Simulation summary

At the rev-vdW-DF2 level, the reaction HCl* + O* → OH* + Cl* on Ni-terminated δ-Ni2Si(100) (axes b < a < c) (remark: this method missed its lab check) shows an activation barrier from the separately adsorbed reactants of 0.21 eV.

According to HSE06 ΔSCF on r2SCAN geometries, a Ga atom (neighbours O at 1.80, 1.85, 1.85 and 1.85 Å; nearest metal Zn at 2.90 Å) in amorphous In-Ga-Zn oxide (In:Ga:Zn = 1:1:4) (defect-free, quenched sample 1) (remark: not checked against measurements; a learned potential made the glass) has a core-level Ga 2p binding-energy shift (relative to its element's mean in the defect-free film) of -0.11 eV.